Calculated properties

Within r²SCAN+D4, YTe$_2$S (space group Cmcm, No. 63) is found to have an energy of formation of -1.28 eV/atom.
TiLaSb$_3$ (space group Pbcm, No. 57) was studied in r²SCAN+rVV10, where its elongation of the equilibrium shape equals 1, its flatness of the equilibrium shape equals 1.27, its share of the equilibrium shape on its main form of face equals 20 %, its mean surface energy of the equilibrium shape equals 1.017 J/m², its formation energy of a 5 nm particle equals -0.673 eV per atom and its sphericity of the equilibrium shape equals 0.95.
Within r²SCAN, Al$_7$Cu$_5$Gd (space group Imm2, No. 44) is found to have a largest atomic moment of 7.12 μB, a magnetisation of 0.00 T, a size of the spin polarisation at Fermi level of 0.00 % and a lead of parallel spins over the best other order of -10 meV per magnetic atom.
Within r²SCAN, HfLu$_3$N$_4$ (space group Cmmm, No. 65) is found to have an energy of formation of -2.07 eV/atom.
a (0001)-oriented AlCu$_2$Ba$_2$ surface (space group R$\bar{3}$m, No. 166) was studied in RPBE, where its adsorption energy of H by RPBE equals -0.45 eV.
hafnium ditelluride (HfTe$_2$) (space group P$\bar{3}$m1, No. 164) was studied in vdW-DF-cx, where its density equals 8.29 g/cm³, its energy above competing phases equals -81 meV/atom and its states at Fermi level equals 0.30 per eV per atom.
a (010)-oriented SnCu$_2$Se$_2$S surface (space group Cmc2$_1$, No. 36) was studied in r²SCAN+rVV10, where its work function equals 5.12 eV.
Within r²SCAN, Nb$_2$Mn$_2$Zn$_2$O$_9$ (space group P$\bar{3}$c1, No. 165) is found to have an energy of formation of -2.33 eV/atom.
Au$_2$ZnF$_8$ (space group P2$_1$/c, No. 14) was studied in r²SCAN, where its shear modulus equals 16 GPa and its Young's modulus equals 39 GPa.
Hf6OsMo11O48 (space group Cm) was studied in r²SCAN+rVV10, where its density equals 5.18 g/cm³, its energy above competing phases equals 38 meV/atom and its cohesive energy equals 6.29 eV/atom.
Within r²SCAN, interstitial Mg in AgTaO3 (space group R-3c) (remark: may include the filling of a band) is found to have a binding energy of one added Mg atom of -0.78 eV and a voltage for one added Mg atom of -0.39 V.
Within r²SCAN+U, scaled to measurement, AlCa$_2$F$_7$ (space group Pnma, No. 62) is found to have an energy of Mn²⁺'s emission from r2SCAN+U of 2.31 eV.